First-principles data

Crystal	Symmetry	System	Functional	Remark	Result
CaSn₃Te₄	Pm-3m, cubic	-	r2SCAN+rVV10	-	incompressibility 45 GPa
Ba₃FeWN₅	C2/c, monoclinic	-	r²SCAN	-	volumetric mass density 6.47 g/cm^3; energy relative to competing phases -28 meV atom⁻¹; cohesive energy per atom 5.24 eV per atom
NaCaY₂Mn₂Zr₂O₁₂	Cc, monoclinic	(11-1) surface plane	r²SCAN	may be polar	E_surf 1.22 J/m²
Zr2VAl3	P63/mmc	-	r²SCAN	-	incompressibility 120 GPa